Computed values

| Crystal | Case | Theory | Remark | Result |
|---|---|---|---|---|
| perovskite CaTiO3 with 2 Na for Ca and 1 O vacancy in 8 formula units | lowest arrangement found, stress-free, space group P1, pseudocubic axes a ≤ b ≤ c | DFT (LDA) | not checked against measurements; the perovskite cell's tilts and polarity may come from its cation order; includes local shifts around the defects | mean polar displacement of Ti along a 0.032 Å; mean polar displacement of Ti along b 0.066 Å; mean polar displacement of Ti along c 0.009 Å |
| perovskite BaTiO₃ supercell of 8 formula units with 1 Ba replaced by La and another 1 by Li | lowest arrangement found, stress-free, space group P4mm, pseudocubic axes a ≤ b ≤ c | DFT (LDA) | not checked against measurements; includes local shifts around the defects | mean polar displacement of Ti along a 0.000 Å; mean polar displacement of Ti along b 0.000 Å; mean polar displacement of Ti along c 0.136 Å |
| anatase-phase TiO₂ with 1 Y substituted for Ti and 1 Li inserted interstitially in a cell of 16 formula units | lowest arrangement found, stress-free, space group P1, the ideal anatase cell's axes a ≤ b | r2SCAN+rVV10 | not checked against measurements; includes local shifts around the defects | mean polar displacement of Ti along a 0.011 Å; mean polar displacement of Ti along b 0.009 Å; mean polar displacement of Ti along c 0.000 Å |
| perovskite SrTiO3 with 2 Bi for Sr and 2 Sc for Ti in 8 formula units | one quasi-random cell, stress-free, space group Cc, pseudocubic axes a ≤ b ≤ c | r2SCAN+rVV10 | not checked against measurements; omits the quantum motion that keeps real SrTiO3 non-polar; includes local shifts around the defects | mean polar displacement of Ti along a 0.067 Å; mean polar displacement of Ti along b 0.094 Å; mean polar displacement of Ti along c 0.094 Å |
| rutile cell of 16 TiO₂ formula units in which 1 Pb and 2 Ta occupy Ti sites | lowest arrangement found, stress-free, space group P1, the ideal rutile cell's axes a ≤ b | DFT (LDA) | not checked against measurements; the rutile cell can't hold a distortion that may lower it; undoped rutile TiO2 comes out much too soft; includes local shifts around the defects | mean polar displacement of Ti along a 0.024 Å; mean polar displacement of Ti along b 0.018 Å; mean polar displacement of Ti along c 0.002 Å |
| perovskite CaTiO₃ with 1 La and 1 K co-substituted on the Ca site in 8 formula units | lowest arrangement found, stress-free, space group R3, pseudocubic axes a ≤ b ≤ c | r2SCAN+rVV10 | not checked against measurements; the perovskite cell's tilts and polarity may come from its cation order; includes local shifts around the defects | mean polar displacement of Ti along a 0.077 Å; mean polar displacement of Ti along b 0.077 Å; mean polar displacement of Ti along c 0.077 Å |
| rutile cell of 16 TiO₂ formula units in which 3 Sb and 1 Li occupy Ti sites | lowest arrangement found, stress-free, space group C2, the ideal rutile cell's axes a ≤ b | r2SCAN+rVV10 | not checked against measurements; the rutile cell can't hold a distortion that may lower it; undoped rutile TiO2 comes out much too soft; includes local shifts around the defects | mean polar displacement of Ti along a 0.000 Å; mean polar displacement of Ti along b 0.000 Å; mean polar displacement of Ti along c 0.004 Å; ionic polarization from formal charges 0.5 μC/cm² |
| anatase TiO₂ co-doped with 1 Er and 1 Ta on Ti sites per 16 formula units | lowest arrangement found, stress-free, space group P1, the ideal anatase cell's axes a ≤ b | DFT (LDA) | not checked against measurements; includes local shifts around the defects | mean polar displacement of Ti along a 0.007 Å; mean polar displacement of Ti along b 0.000 Å; mean polar displacement of Ti along c 0.001 Å |
| rutile TiO2 with 1 Ga for Ti and 1 V for Ti in 16 formula units | lowest arrangement found, stress-free, space group Cm, the ideal rutile cell's axes a ≤ b | DFT-PBEsol | not checked against measurements; undoped rutile TiO2 comes out much too soft; includes local shifts around the defects | mean polar displacement of Ti along a 0.010 Å; mean polar displacement of Ti along b 0.010 Å; mean polar displacement of Ti along c 0.026 Å |
| defective anatase TiO₂ (16 f.u. cell, 4 Ti → V, 1 Ti vacancy) | lowest arrangement found, stress-free, space group C2, the ideal anatase cell's axes a ≤ b | DFT-PBEsol | not checked against measurements; includes local shifts around the defects | mean polar displacement of Ti along a 0.004 Å; mean polar displacement of Ti along b 0.004 Å; mean polar displacement of Ti along c 0.000 Å |
| SrTiO₃-based perovskite alloy with 2 Na on the Sr sublattice and 2 Ta on the Ti sublattice per 8 formula units | one quasi-random cell, stress-free, space group Cm, pseudocubic axes a ≤ b ≤ c | DFT (LDA) | not checked against measurements; omits the quantum motion that keeps real SrTiO3 non-polar; includes local shifts around the defects | mean polar displacement of Ti along a 0.066 Å; mean polar displacement of Ti along b 0.056 Å; mean polar displacement of Ti along c 0.056 Å |